Simulation summary

Calculations on Y₃PSb₂ in I4/mmm, tetragonal with MS-B86bl (remark: doubtful: it includes the strain energy of another functional's geometry) yield a formation energy of -1.33 eV/atom.
Calculations on Cu₄Al₂InBS₈ in C2, monoclinic with PBEsol+D3 yield a formation energy of -0.69 eV/atom.
With PET-OMat-S (machine-learned potential), we obtain for CsFe2SbP in Cmcm a formation energy of -0.22 eV/atom.
With MACE-MPA-0 (machine-learned potential), we obtain for WMoSiGe3 in Cm a formation energy of -0.13 eV/atom.
Calculations on Ga2PSb in Cm with r2SCAN+D3(BJ) yield a formation energy of -0.31 eV/atom.
With DFT (r2SCAN), we obtain for stannite copper cadmium germanium sulfide a formation energy of -0.53 eV/atom.
Calculations on SrMgZnF₆ in P312, trigonal with DFT (PBEsol) yield a formation energy of -3.27 eV/atom.
Calculations on NbW₃S₈ in Pm, monoclinic with r2SCAN+D3(BJ) yield a formation energy of -1.07 eV/atom.
With r2SCAN+D3(BJ)+SOC, we obtain for TaWS₄ in Pmmn, orthorhombic a formation energy of -1.12 eV/atom.
With DFT (r2SCAN), we obtain for Ti4Nb2CN5 in C2/m a formation energy of -1.58 eV/atom.
With PET-OMat-S (machine-learned potential), we obtain for Zr₂Ni₂InSb in I-42d, tetragonal a formation energy of -0.61 eV/atom.
With hybrid DFT (HSE06), we obtain for TiV₃ in P4/nmm, tetragonal (remark: doubtful: it includes the strain energy of another functional's geometry) a formation energy of 0.05 eV/atom.
With rev-vdW-DF2, we obtain for W₄O₆I₅Br₃ in P1, triclinic a formation energy of -1.38 eV/atom.
Calculations on WReS4 in P-1 with rev-vdW-DF2 (remark: doubtful: it includes the strain energy of another functional's geometry) yield a formation energy of -0.74 eV/atom.
Calculations on HgTlInPbBr₄ in Cm, monoclinic with MS0 yield a formation energy of -0.75 eV/atom.
Calculations on La₂Cu₂AsP in C2/m, monoclinic with vdW-DF-cx (remark: doubtful: it includes the strain energy of another functional's geometry) yield a formation energy of -0.95 eV/atom.